First-principles data

crystal, symmetry, functional, result
RbLaSiS₄, "Pnma, No. 62", hybrid DFT (HSE06), calculated electronic band gap 3.7 eV
V4Zn, I4/mmm, DFT (r2SCAN), volume-normalized absorption cross section of a small nanosphere in water (400–700 nm) 12 μm²/μm³; volume-normalized absorption cross section of a small nanosphere in water (700–1350 nm) 4.2 μm²/μm³
SnIrTe, "P2₁/c, No. 14", DFT (r2SCAN), electron effective mass for density of states calculations 1.7 m₀; conduction band effective density of states Nc at 300 K 5.6e+19 cm^-3; energy offset of the second conduction band from the first 0.00 eV; effective mass of holes 0.34 m₀; hole DOS effective mass 0.49 m₀; effective DOS Nv (T = 300 K) 8.5e+18 cm^-3
Ca₈IrAu₂, "Cm, No. 8", DFT (r2SCAN), Bader volume averaged over Ca sites 21.0 Å³; Bader volume averaged over Ir sites 59.4 Å³; Bader volume averaged over Au sites 59.5 Å³
(NH₄)₂ReF₆, "P-3m1, No. 164", r2SCAN+rVV10, number of 2p electrons per fluorine atom in filled states 5.6; F 2p-band center vs. VBM (occupied states) -5.03 eV
C8H16Au2N8Zn, C2/m, r2SCAN+rVV10, nearest-neighbour N–H distance 1.02 Å; nearest-neighbour C–H distance 1.09 Å; nearest-neighbour C–N distance 1.16 Å; nearest-neighbour Au–C distance 1.98 Å; nearest-neighbour Zn–N distance 2.13 Å
Co₂CrV₃(PO₄)₆, "P1, No. 1", r2SCAN+U, elastic tensor component C45 -13.5 GPa; elastic tensor component C46 5.5 GPa; elastic tensor component C56 11.2 GPa
MgRh₂Zn₂, "C2/m, No. 12", DFT (r2SCAN), ρλ product along the least favorable axis 14.3 ×10⁻¹⁶ Ω m²
Sr2H2Po, I4/mmm, hybrid DFT (HSE06), calculated Eg (direct) 2.29 eV; calculated electronic band gap Eg with SOC included 1.43 eV; calculated min. direct gap (incl. SOC) 1.57 eV
La₂YInO₆, "P2₁/c, No. 14", DFT (r2SCAN), main component Vzz of the EFG tensor at La -14.8 ×10²¹ V/m²; asymmetry parameter of the electric field gradient at La 0.51; absolute value of eQV_zz/h at the lanthanum nucleus 73.7 MHz; highest NQR transition frequency for La 15.3 MHz; main component Vzz of the EFG tensor at Y 2.89 ×10²¹ V/m²; asymmetry parameter of the electric field gradient at Y 0.54
Ti₄Ta₄Nb₃, "C2/m, No. 12", DFT (r2SCAN), titanium 3d density of states at the Fermi energy per eV per titanium atom 1.20; tantalum 5d density of states at the Fermi energy per eV per tantalum atom 0.85; niobium 4d density of states at the Fermi energy per eV per niobium atom 1.09
TaPd₄Au₄, "I4/mmm, No. 139", DFT (r2SCAN), density of states at the Fermi level 0.31 per eV per atom
PbEr₂Se₄, "Pnma, No. 62", r2SCAN+rVV10, electron band mass 1.30 m₀
Sr₃PdSn₃Ge₂, "P-62m, No. 189", DFT (r2SCAN), number of 4d electrons per palladium atom in filled states 9.4; mean energy of the filled palladium 4d states measured from the Fermi level -3.21 eV; number of 5s electrons per tin atom in filled states 1.6; mean energy of the filled tin 5s states measured from the Fermi level -7.27 eV; number of 5p electrons per tin atom in filled states 2.9; mean energy of the filled tin 5p states measured from the Fermi level -2.82 eV
3R-AgFeO₂, -, r2SCAN+U, main component Vzz of the EFG tensor at Ag -17.9 ×10²¹ V/m²; asymmetry parameter of the electric field gradient at Ag 0.00; main component Vzz of the EFG tensor at Fe 3.45 ×10²¹ V/m²; asymmetry parameter of the electric field gradient at Fe 0.02; main component Vzz of the EFG tensor at O 4.13 ×10²¹ V/m²; asymmetry parameter of the electric field gradient at O 0.02
YCr₂Al₂₀, "Fd-3m, No. 227", DFT (r2SCAN), volume per atom 16 Å³/atom
NiV₃(PO₄)₆, "P1, No. 1", r2SCAN+U, elastic tensor component C11 129 GPa; elastic tensor component C12 17.0 GPa; elastic tensor component C13 42.4 GPa; elastic tensor component C22 133 GPa; elastic tensor component C23 45.2 GPa; elastic tensor component C33 95.4 GPa
PtZnBi, "F-43m, No. 216", DFT (r2SCAN), wavelength of the dip in reflectivity 710 nm; reflectance R(λ_dip) 49 %
Ti₅AgSb₃, "P6₃/mcm, No. 193", DFT (r2SCAN), nearest-neighbour Ti–Ag distance 2.74 Å; nearest-neighbour Ti–Sb distance 2.78 Å; closest Ti–Ti contact distance 2.79 Å
KNa₂IrN₂, "Pnnm, No. 58", hybrid DFT (HSE06), calculated electronic band gap 3.3 eV
Au₃Sn₄As, "Cmmm, No. 65", DFT (r2SCAN), number of 5d electrons per gold atom in filled states 9.6; mean energy of the filled gold 5d states measured from the Fermi level -4.85 eV; number of 5s electrons per tin atom in filled states 1.7; mean energy of the filled tin 5s states measured from the Fermi level -6.87 eV; number of 5p electrons per tin atom in filled states 2.4; mean energy of the filled tin 5p states measured from the Fermi level -3.45 eV
CsKTl2Br4, P2/m, r2SCAN+rVV10, Bader volume averaged over Cs sites 38.4 Å³; Bader volume averaged over K sites 23.4 Å³; Bader volume averaged over Tl sites 34.1 Å³; Bader volume averaged over Br sites 44.2 Å³
Zn₂MnSiO₆, "P2₁, No. 4", r2SCAN+U shifted to the HSE06 gap, static refractive index n(0) 2.03; electronic dielectric constant 4.10; refractive index n (λ = 589 nm) 2.13; static electronic birefringence 0.112; birefringence at 589 nm 0.142; optical absorption edge at 1 μm⁻¹ (direct transitions only) 2.65 eV
TaNb₁₂Pt₃, "Pmmm, No. 47", DFT (r2SCAN), closest Nb–Nb contact distance 2.52 Å; nearest-neighbour Nb–Pt distance 2.88 Å; nearest-neighbour Ta–Nb distance 2.91 Å